AuBa6PdPt2 (space group R3), neutral native palladium interstitial, 30-atom cell / DFT-PBEsol / density of states within about 0.4 eV of the Fermi energy: 0.553 states/eV per atom